rhombohedral Tl$_6$Hg (R$\bar{3}$); r²SCAN; bulk modulus: 32 GPa
gamma-Zn$_3$P$_2$O$_8$; r²SCAN; lattice thermal conductivity along a at 300 K by the Boltzmann equation in r2SCAN: 1.59 W/(m K); lattice thermal conductivity along b at 300 K by the Boltzmann equation in r2SCAN: 0.93 W/(m K); lattice thermal conductivity along c at 300 K by the Boltzmann equation in r2SCAN: 1.52 W/(m K); free path beyond which half of the heat is carried at 300 K by the Boltzmann equation in r2SCAN: 5.0 nm; mean lattice thermal conductivity with one isotope of each element at 300 K by the Boltzmann equation in r2SCAN: 1.31 W/(m K); share of the heat-carrying phonons' scattering that is by four-phonon collisions at 300 K by the Boltzmann equation in r2SCAN: 20.7 %
orthorhombic Hg$_2$PbO$_4$ (Pbam); r²SCAN; density: 10.96 g/cm³; energy above competing phases: 51 meV/atom; cohesive energy: 2.75 eV/atom
hexagonal SrBi$_2$O$_7$B$_2$ (P6$_3$/m); G0W0 with spin-orbit coupling; calculated band gap: 3.97 eV
n = 2 Ruddlesden–Popper Ti$_2$Sr$_3$O$_7$; r²SCAN; lattice thermal conductivity along a at 300 K by the Boltzmann equation in r2SCAN: 5.69 W/(m K); lattice thermal conductivity along b at 300 K by the Boltzmann equation in r2SCAN: 5.69 W/(m K); lattice thermal conductivity along c at 300 K by the Boltzmann equation in r2SCAN: 2.91 W/(m K); free path beyond which half of the heat is carried at 300 K by the Boltzmann equation in r2SCAN: 3.2 nm; mean lattice thermal conductivity with one isotope of each element at 300 K by the Boltzmann equation in r2SCAN: 4.77 W/(m K); share of the heat-carrying phonons' scattering that is by four-phonon collisions at 300 K by the Boltzmann equation in r2SCAN: 14.3 %
NaSn4Se8 (R-3m); r2SCAN+rVV10; density: 5.22 g/cm³; energy above competing phases: 21 meV/atom; cohesive energy: 3.36 eV/atom; states at Fermi level: 0.22 per eV per atom
orthorhombic MoLaO$_3$ (Pnma), temperature: 300; Boltzmann equation in r2SCAN+U; mean width of the phonons, as a share of their frequency, at 300 K by the Boltzmann equation in r2SCAN+U: 2.20 %; share of the lattice thermal conductivity that is tunnelling between modes at 300 K by the Boltzmann equation in r2SCAN+U: 7.10 %
MnFe3Si4 (R3), (11-20) surface; r²SCAN; surface energy: 1.98 J/m²